Calculated properties

formula	symmetry	case	functional	result
M'-type lutetium tantalate	-	uniaxial strain ∥ [010]: +1.5%, transverse dimensions constant	r2SCAN	mean distance to the nearest neighbour 1.974 Å; shortest distance from Ta to its first shell of neighbours 1.877 Å; longest distance from Ta to its first shell of neighbours 2.189 Å
ordered Ni₂Si₀.₅Ge₀.₅	P-6m2	with the lattice vectors of Ir₄SiGe	PBEsol	mean distance to the nearest neighbour 2.488 Å; mean distance from the Ni site to its first shell of neighbours 2.710 Å
CuNi	R-3m	with the lattice vectors of PdNi	LDA	mean distance to the nearest neighbour 2.563 Å; mean distance from the Cu site to its 12 nearest neighbours 2.596 Å
Hg₃SSeTe	P3m1	+1.6% equibiaxial strain in (0001), other strain components zero	PBE	mean distance to the nearest neighbour 2.707 Å; shortest distance from Te to its first shell of neighbours 2.849 Å; longest distance from Te to its first shell of neighbours 2.882 Å
TaPtS₃Se	-	2D sheet, both in-plane lattice constants changed by -1%	PBEsol	mean distance to the nearest neighbour 2.414 Å; height between the outermost atoms 3.280 Å; shortest distance from Ta to its first shell of neighbours 2.330 Å; longest distance from Ta to its first shell of neighbours 2.941 Å
Mn₂S₂Se	-	2D sheet	PBE	mean distance to the nearest neighbour 2.324 Å; height between the outermost atoms 6.269 Å; lattice constant a 3.777 Å; mean distance from the Mn site to its 4 nearest neighbours 2.326 Å
ZrMoC₂	R-3m	uniaxial strain ∥ [0001]: -3.6%, transverse dimensions constant	PBE	mean distance to the nearest neighbour 2.210 Å; shortest distance from Zr to its first shell of neighbours 2.274 Å; longest distance from Zr to its first shell of neighbours 2.274 Å
ordered InTe₀.₂₅Se₀.₂₅S₀.₅	Pm	-2.25% equibiaxial strain in (001), other strain components zero	PBEsol	mean distance to the nearest neighbour 2.597 Å; shortest distance from Te to its first shell of neighbours 2.809 Å; longest distance from Te to its first shell of neighbours 2.879 Å
Ba₂TiSnO₆	P4/mmm	+3% equibiaxial strain in (001), other strain components zero	PBEsol	mean distance to the nearest neighbour 2.204 Å; shortest distance from Ti to its first shell of neighbours 1.944 Å; longest distance from Ti to its first shell of neighbours 2.095 Å
SrZrO3	Imma	on the lattice of SrRuO3	PBE	mean distance to the nearest neighbour 2.096 Å; mean distance from the Zr site to its 6 nearest neighbours 2.033 Å
cubic perovskite SrNbO₃	-	+1.5% equibiaxial strain in (110), other strain components zero	PBE	mean distance to the nearest neighbour 2.214 Å; shortest distance from Sr to its first shell of neighbours 2.872 Å; longest distance from Sr to its first shell of neighbours 2.915 Å
TaSe₂ (tantalum diselenide)	-	2D sheet, with the lattice vectors of VSe₂	PBE	mean distance to the nearest neighbour 2.590 Å; height between the outermost atoms 3.452 Å; mean distance from the Ta site to its 6 nearest neighbours 2.590 Å
rhombohedral cesium germanium chloride	R3m	+1.5% equibiaxial strain in (0001), other strain components zero	PBE	mean distance to the nearest neighbour 2.711 Å; shortest distance from Cs to its first shell of neighbours 3.938 Å; longest distance from Cs to its first shell of neighbours 3.990 Å
TiReS₄	P-6m2	with the lattice vectors of WReS₄	PBE+D3(BJ)	mean distance to the nearest neighbour 2.391 Å; mean distance from the Ti site to its 6 nearest neighbours 2.390 Å
InGaSeTe	Ima2	+2% biaxial strain in the (001) plane, other dimensions held	PBEsol	mean distance to the nearest neighbour 2.714 Å; shortest distance from Ga to its first shell of neighbours 2.452 Å; longest distance from Ga to its first shell of neighbours 2.662 Å
Ni₃Zn₃Sn₂	Pmm2	uniaxial strain ∥ [001]: +2%, transverse dimensions constant	PBE	mean distance to the nearest neighbour 2.570 Å; shortest distance from Ni to its first shell of neighbours 2.488 Å; longest distance from Ni to its first shell of neighbours 3.330 Å